NbWMo2 (F-43m, #216) by r2SCAN meta-GGA => L* value 81, CIELAB a* 2, yellowness (b*) -1, C* value in CIELAB color space 2
Y3Au3Ga8 (C2/m, #12) by r2SCAN meta-GGA => real permittivity ε′ at 633 nm -2.8, optical dielectric constant (imaginary part, 633 nm) 25